Calculated properties

Task: estimate the hybrid DFT (HSE06) result for the (110) surface of Y5Cu4Al in P4/mmm (4.9 Å film).
Answer: electronic density of states near the Fermi level (within about 0.2 eV) 0.902 states/eV per atom

Q: What does DFT (LDA) give for the (10-10) surface of YGa3Al2 in P-3m1 (3.9 Å film) (remark: doubtful)?
A: The electronic density of states near the Fermi level (within about 0.2 eV) is 0.405 states/eV per atom.

Q: What does hybrid DFT (HSE06) give for tetragonal PtIn2 in No. 140?
A: The electronic density of states near the Fermi level (within about 0.2 eV) is 0.333 states/eV per atom.

Q: What does DFT (r2SCAN) give for the rhombohedral Zr2AlC(11-20) surface in No. 166 (6.6 Å thick film)?
A: The electronic density of states near the Fermi level (within about 0.2 eV) is 0.729 states/eV per atom.